[scalar-relativistic r2SCAN] an isolated pair of neutral Li and Mg atoms, lowest electronic state found: highest occupied orbital energy (2 Å apart) = -2.65 eV, highest occupied orbital energy (2.2 Å apart) = -2.92 eV, highest occupied orbital energy (2.4 Å apart) = -2.95 eV, highest occupied orbital energy (2.6 Å apart) = -3.00 eV
[scalar-relativistic r2SCAN] isolated system of one neutral helium atom and one neutral sodium atom, lowest electronic state found: highest occupied orbital energy (0.6 Å apart) = -3.07 eV, highest occupied orbital energy (0.7 Å apart) = -2.91 eV, highest occupied orbital energy (0.8 Å apart) = -2.82 eV, highest occupied orbital energy (0.9 Å apart) = -2.76 eV, highest occupied orbital energy (1 Å apart) = -2.73 eV, highest occupied orbital energy (1.1 Å apart) = -2.70 eV
[scalar-relativistic r2SCAN] isolated system of one neutral cobalt atom and one neutral mercury atom, lowest electronic state found: highest occupied orbital energy (2.4 Å apart) = -3.94 eV
[scalar-relativistic r2SCAN] an isolated pair of neutral Fe and As atoms, lowest electronic state found: highest occupied orbital energy (0.6 Å apart) = -3.00 eV, highest occupied orbital energy (0.7 Å apart) = -5.36 eV, highest occupied orbital energy (0.8 Å apart) = -5.17 eV, highest occupied orbital energy (0.9 Å apart) = -5.28 eV, highest occupied orbital energy (1 Å apart) = -4.55 eV, highest occupied orbital energy (1.1 Å apart) = -3.82 eV
[scalar-relativistic r2SCAN] an isolated pair of neutral P and Bi atoms, lowest electronic state found: highest occupied orbital energy (0.3 Å apart) = -2.06 eV, highest occupied orbital energy (0.35 Å apart) = -2.09 eV, highest occupied orbital energy (0.4 Å apart) = -1.88 eV, highest occupied orbital energy (0.45 Å apart) = -2.59 eV, highest occupied orbital energy (0.5 Å apart) = -2.81 eV, highest occupied orbital energy (0.6 Å apart) = -2.83 eV
[scalar-relativistic r2SCAN] an isolated pair of neutral Be and Cl atoms, lowest electronic state found: highest occupied orbital energy (0.07 Å apart) = -2.57 eV, highest occupied orbital energy (0.1 Å apart) = -2.69 eV, highest occupied orbital energy (0.125 Å apart) = -2.79 eV, highest occupied orbital energy (0.15 Å apart) = -2.70 eV, highest occupied orbital energy (0.2 Å apart) = -2.57 eV, highest occupied orbital energy (0.25 Å apart) = -2.49 eV
[scalar-relativistic r2SCAN] isolated system of one neutral germanium atom and one neutral yttrium atom, lowest electronic state found: highest occupied orbital energy (2.2 Å apart) = -3.70 eV
[scalar-relativistic r2SCAN] isolated system of one neutral lithium atom and one neutral barium atom, lowest electronic state found: highest occupied orbital energy (1.4 Å apart) = -3.12 eV, highest occupied orbital energy (1.5 Å apart) = -3.09 eV, highest occupied orbital energy (1.6 Å apart) = -3.07 eV, highest occupied orbital energy (1.8 Å apart) = -3.00 eV, highest occupied orbital energy (2 Å apart) = -2.88 eV, highest occupied orbital energy (2.2 Å apart) = -2.69 eV